Computed values

According to r2SCAN, a Zn atom (bonded to 4 O; 3.15 Å from the defect) at an O vacancy holding two H (charge 0; as two H on metals; the missing O was bonded to 3 In and 1 Zn; nearest metals In at 1.8 Å, Zn at 2.0 Å, In at 2.2 Å, In at 2.6 Å and Ga at 3.5 Å) in non-crystalline InGaZnO4 (remark: not checked against measurements; a learned potential made the glass; includes a lasting rearrangement of the glass; with the core hole its sign may differ) has an initial-state Zn 1s core-level binding energy shift relative to the Zn average in the defect-free film of 0.04 eV and a change in the atom's initial-state Zn 1s binding energy on introducing the defect of -0.23 eV.